compound, space group, case, method, result
SrAlSiH, P3m1, -, PBEsol on HSE06 bands+SOC, hole mobility at 300 K (mean over directions) 206.5 cm²/(V s); hole mobility at 300 K (in the basal plane) 232.3 cm²/(V s); hole mobility at 300 K (along c) 154.8 cm²/(V s)
TiSiC2, R3m, +1.5% biaxial strain in the (0001) plane, PBEsol on HSE06 bands+SOC, "hole mobility at 300 K (mean over directions) 52.16 cm²/(V s); hole mobility at 300 K (in the strained plane, on average) 36.34 cm²/(V s); hole mobility at 300 K (normal to the strained plane) 83.78 cm²/(V s)"